First-principles data

AgZrVO5 (silver zirconium vanadium oxide) (C2/c) / r²SCAN / E(VB) − E(VB−1) 0.02 eV
Rb2Ag2MgCl6 (rubidium silver magnesium chloride) (R-3m) / r2SCAN+rVV10 / E(VB) − E(VB−1) 0.00 eV
Cs2TlSbCl6 (Fm-3m) / r2SCAN+rVV10 / E(VB) − E(VB−1) 2.90 eV
Tl2PrYSe4 (P2/m) / r2SCAN+rVV10 / E(VB) − E(VB−1) 0.88 eV
C12H19N5O2 (P-1) / r2SCAN+rVV10 / E(VB) − E(VB−1) 0.00 eV
C4H6N10 (P21/c) / r2SCAN+rVV10 / E(VB) − E(VB−1) 0.00 eV
Rb2SnSi3O9 (P63/m) / r²SCAN / E(VB) − E(VB−1) 0.00 eV
(N2H6)(BF4)2 (P-1) / r2SCAN+rVV10 / E(VB) − E(VB−1) 0.01 eV
Rb2PtUO6 (rubidium platinum uranium oxide) (Fm-3m) / r²SCAN / E(VB) − E(VB−1) 0.00 eV
CsZnPdF5 (cesium zinc palladium fluoride) (Imma) / r²SCAN / E(VB) − E(VB−1) 0.89 eV
K2ThSb2O6 (P-3m1) / r2SCAN+rVV10 / E(VB) − E(VB−1) 0.15 eV
Na3MnH8 (I-42m) / r²SCAN / E(VB) − E(VB−1) 2.16 eV
AlPSe2S2 (P222) / r2SCAN+rVV10 / E(VB) − E(VB−1) 0.80 eV
C17H11Cl2N3Zn (P-1) / r2SCAN+rVV10 / E(VB) − E(VB−1) 0.24 eV
Sm2PdO4 (Cmce) / r²SCAN / E(VB) − E(VB−1) 0.00 eV
Ba2Ca2Sb2S (I4/mmm) / r2SCAN+rVV10 / E(VB) − E(VB−1) 0.00 eV
Mg4CdTe5 (P3m1) / r2SCAN+rVV10 / E(VB) − E(VB−1) 0.00 eV
Li3PaS4 (lithium protactinium sulfide) (P2/c) / r²SCAN / E(VB) − E(VB−1) 0.00 eV
Zn4O3S (I-42m) / r²SCAN / E(VB) − E(VB−1) 0.00 eV
C8H2Ag5N5O9 (P-1) / r2SCAN+rVV10 / E(VB) − E(VB−1) 0.01 eV
LiTlPdO4 (lithium thallium palladium oxide) (Imma) / r²SCAN / E(VB) − E(VB−1) 0.12 eV
LiRh(CO3)2 (R-3) / r²SCAN / E(VB) − E(VB−1) 0.25 eV
SbPSe3 (Pnma) / r2SCAN+rVV10 / E(VB) − E(VB−1) 0.05 eV
yttrium borate (YBO3) (Pnma) / r²SCAN / E(VB) − E(VB−1) 0.26 eV